Computed values

r2SCAN+rVV10 run on In₄CdAs₄Te [I4̄] finished: net magnetic moment = 0.00 μB per atom